Formula, Space group, Case, Functional, Average nearest-neighbor distance ⟨dNN⟩ [Å], Geometric slab thickness excluding atomic radii [Å], Separation of the closest pair of atoms [Å]
HfRhGe, P-62m, "(10-10) surface, 11.3 Å film", DFT-r2SCAN, 2.601, 10.10, 2.487